Computed values

| crystal | system | theory | remark | result |
|---|---|---|---|---|
| rock-salt MgO with 1 Hf on Mg sites and 1 Mg vacancy in a 16-formula-unit supercell | most stable configuration found, fully relaxed, I4/mmm symmetry, pseudocubic a ≤ b ≤ c | PBEsol on r2SCAN+rVV10 geometries | not checked against measurements | mean Born effective charge of O along a -2.03 e; mean Born effective charge of O along b -2.03 e; mean Born effective charge of O along c -2.02 e |
| rutile TiO2 supercell (8 formula units) containing 2 interstitial H plus 2 In substituting for Ti | most favorable arrangement found, cell and ions relaxed, space group Pm, axes referred to ideal rutile, a ≤ b | PBEsol on r2SCAN+rVV10 geometries | not checked against measurements | mean Born effective charge of O along a -2.71 e; mean Born effective charge of O along b -2.82 e; mean Born effective charge of O along c -2.97 e; mean Born effective charge of H along a 0.81 e; mean Born effective charge of H along b 0.49 e; mean Born effective charge of H along c 0.34 e |
| perovskite CaTiO3 supercell of 8 formula units with 1 Ti replaced by Mg and another 2 by Nb | most favorable arrangement found, cell and ions relaxed, space group P1, referred to pseudo-cubic axes a ≤ b ≤ c | PBEsol on r2SCAN+rVV10 geometries | not checked against measurements | mean Born effective charge of O along a -2.89 e; mean Born effective charge of O along b -2.91 e; mean Born effective charge of O along c -2.86 e |
| perovskite SrTiO3 with 4 Ca for Sr and 4 Zr for Ti in 8 formula units | one quasi-random cell, stress-free, space group P1, pseudocubic axes a ≤ b ≤ c | PBEsol on r2SCAN+rVV10 geometries | not checked against measurements | mean Born effective charge of O along a -2.91 e; mean Born effective charge of O along b -2.86 e; mean Born effective charge of O along c -2.85 e |
| La/Cl co-substituted anatase TiO2 with 1 La on the Ti sublattice and 1 Cl on the O sublattice per 16 f.u. | lowest in energy of the arrangements tried, cell shape and volume relaxed, space group P1, parent anatase cell axes with a ≤ b | PBEsol on r2SCAN+rVV10 geometries | not checked against measurements | mean Born effective charge of O along a -3.08 e; mean Born effective charge of O along b -2.84 e; mean Born effective charge of O along c -2.62 e; mean Born effective charge of Cl along a -0.51 e; mean Born effective charge of Cl along b -1.86 e; mean Born effective charge of Cl along c -1.66 e |
| TiO2/ZrO2 superlattice (anatase structure, (100) orientation) | 3 then 1 cation planes, stress-free relaxation, s.g. P21/m, axes from the ideal anatase lattice | PBEsol on r2SCAN+rVV10 geometries | not checked against measurements | mean Born effective charge of O along a -3.11 e; mean Born effective charge of O along b -3.05 e; mean Born effective charge of O along c -2.74 e |